Simulation summary

Calculations on hcp Li (P63/mmc) (+2.4% biaxial strain in the (11-20) plane) with DFT (PBEsol) yield a strain perpendicular to the (11-20) plane of -1.727 %. With DFT (PBEsol), we obtain for trigonal GaAl2P3 (#156) ((11-20) biaxial strain, ε = -1.5%) a strain perpendicular to the (11-20) plane of 0.998 %. With r2SCAN meta-GGA, we obtain for LiNbO3-type InFeO3 ((11-20) biaxial strain, ε = +2%) (remark: not the ground state) a strain perpendicular to the (11-20) plane of -1.671 %. With r2SCAN meta-GGA, we obtain for hexagonal ZrN (zirconium mononitride) (#194) ((11-20) biaxial strain, ε = -1%) a strain perpendicular to the (11-20) plane of 0.560 %. Calculations on trigonal Ti2CrCN2 (#164) ((11-20) biaxial strain, ε = -0.75%) with DFT (PBEsol) yield a strain perpendicular to the (11-20) plane of 0.436 %. Calculations on 211 MAX phase Nb2AlC ((11-20) biaxial strain, ε = -1%) with DFT (PBEsol) yield a strain perpendicular to the (11-20) plane of 0.729 %. Calculations on trigonal BaSr2Ti3O9 (#164) ((11-20) biaxial strain, ε = -1%) with DFT (PBEsol) yield a strain perpendicular to the (11-20) plane of 0.632 %. Calculations on trigonal ordered Hf0.5Zr1.5MoN3 (#164) ((11-20) biaxial strain, ε = -1%) with DFT (PBEsol) yield a strain perpendicular to the (11-20) plane of 0.797 %. With DFT-LDA, we obtain for 2H-CuGaO2 (P63/mmc) (-1% biaxial strain in the (11-20) plane) a strain perpendicular to the (11-20) plane of 0.851 %. Calculations on rhombohedral Cr2O3 (chromic oxide) (#167) ((11-20) biaxial strain, ε = +1%) with DFT (PBEsol) yield a strain perpendicular to the (11-20) plane of -1.061 %. Calculations on trigonal ordered AlP0.5As0.5 (#156) ((11-20) biaxial strain, ε = -4.5%) with DFT (PBEsol) yield a strain perpendicular to the (11-20) plane of 3.992 %. With DFT (PBEsol), we obtain for HfC (R3m) (+1.2% biaxial strain in the (11-20) plane) a strain perpendicular to the (11-20) plane of -1.424 %. Calculations on hexagonal YCd2 (#191) ((11-20) biaxial strain, ε = +4.5%) with DFT (PBE) yield a strain perpendicular to the (11-20) plane of -2.596 %. Calculations on CsO3Cl (R3m) (+0.75% biaxial strain in the (11-20) plane) with DFT (PBE) yield a strain perpendicular to the (11-20) plane of -0.528 %. With DFT (PBE), we obtain for CdZn5S5Se (P3m1) (-2% biaxial strain in the (11-20) plane) a strain perpendicular to the (11-20) plane of 1.822 %. With DFT (PBE), we obtain for rhombohedral AgInTe2 (silver indium ditelluride) (#160) ((11-20) biaxial strain, ε = +0.8%) a strain perpendicular to the (11-20) plane of -0.817 %. Calculations on trigonal Sn5SiGe6 (#156) ((11-20) biaxial strain, ε = -3%) with DFT (PBEsol) yield a strain perpendicular to the (11-20) plane of 2.045 %. Calculations on rhombohedral HfCoGe2Si2 (#160) ((11-20) biaxial strain, ε = -3%) with DFT (PBE) yield a strain perpendicular to the (11-20) plane of 2.862 %. With r2SCAN meta-GGA, we obtain for Mo2GaC MAX phase (#194) ((11-20) biaxial strain, ε = -2.4%) a strain perpendicular to the (11-20) plane of 2.494 %. With DFT (PBEsol), we obtain for Mg2ZnO3 (P-3m1) (-1% biaxial strain in the (11-20) plane) a strain perpendicular to the (11-20) plane of 0.608 %. With DFT-LDA, we obtain for Ba2TiVS6 (P-3m1) (+1.5% biaxial strain in the (11-20) plane) a strain perpendicular to the (11-20) plane of -0.959 %. Calculations on trigonal NbZr2O6 (#164) ((11-20) biaxial strain, ε = -0.5%) with DFT (PBE) yield a strain perpendicular to the (11-20) plane of 0.510 %. With DFT (PBEsol), we obtain for hexagonal BaPt5 (#191) ((11-20) biaxial strain, ε = +0.5%) a strain perpendicular to the (11-20) plane of -0.515 %. With DFT (PBE), we obtain for rhombohedral Li16Nb2N8O (#148) ((11-20) biaxial strain, ε = -0.75%) a strain perpendicular to the (11-20) plane of 0.454 %.